At the PBEsol level, hexagonal NbCoGa (P-62m, #189) shows an enthalpy of formation of -0.37 eV atom⁻¹. According to PET-OMAD-S (machine-learned potential), tetragonal Cu5Zn4Al (P4/mmm, #123) has an enthalpy of formation of -0.13 eV atom⁻¹.